HSE06 on r2SCAN geometries gives an In atom (bonded to 5 O; 2.48 Å from the defect) at an O vacancy (charge +2; the missing O was bonded to 1 In, 1 Ga and 1 Zn; nearest metals Zn at 2.4 Å, In at 2.5 Å, Ga at 2.7 Å, Zn at 3.0 Å and In at 3.2 Å) in low-density a-InGaZnO4 model with ρ = 5.53 g·cm⁻³ (remark: such values missed their lab check, which had only other elements; a learned potential made the glass) a ¹¹⁵In NMR quadrupolar coupling parameter C_Q of -317 MHz.
r2SCAN meta-GGA predicts that InGaZnO4 (R3m) containing 1.4×10²¹ cm⁻³ of W_In defects (11.1% of In sites) (Ga and Zn ordered into separate layers, periodic C_1h impurity centers in the neutral charge state, lattice vectors from r2SCAN before doping, SOC off) (remark: not checked against measurements; its carriers are neither clearly free nor bound) has an electron–dopant scattering potential (rms matrix element × cell volume) for states 0.73 Å⁻¹ apart and 1.51 eV from the band edge of 37 eV Å³.
r2SCAN+rVV10//rev-vdW-DF2 gives the reaction TaI5(g) + 13/4 SiH2I2(g) → TaSi2(s) + 5/4 SiI4(g) + 13/2 HI(g) (remark: this method missed its lab check, putting depositions too far uphill) a ΔE_rxn (electronic) of 2.87 eV, a thermodynamic driving force as ΔG of reaction at 200 °C, each gas at 1 bar of 0.71 eV, a thermodynamic driving force as ΔG of reaction at 300 °C, each gas at 1 bar of 0.32 eV and a thermodynamic driving force as ΔG of reaction at 400 °C, each gas at 1 bar of -0.07 eV.
transition-state theory on r2SCAN+rVV10 predicts that the reaction [C5H13O2Si]* + Ru(tmm)(CO)3 → [C5H13O2Si]Ru(tmm)(CO)2* + CO (Ru(tmm)(CO)3 = tricarbonyl(trimethylenemethane)ruthenium) at a full inhibitor layer of trimethoxy(propyl)silane (bound by Si(nPr)(OMe)3 + H* → SiC5H13O2* + CH4O; 2.0 per nm²) on amorphous WO3 with 4.1 OH/nm² (model of the native oxide on W) (1.46 nm² supercell, gas pressure 10 Pa) (remark: not checked against measurements; an unconfirmed saddle; one patch of a glass that a learned potential made; with estimated vibrations) has a log10 A (s⁻¹), reaction from the adsorbed state, 250 °C of 13.0 and a lg(k/s⁻¹) for the reaction starting from the adsorbed state, 250 °C of -5.2.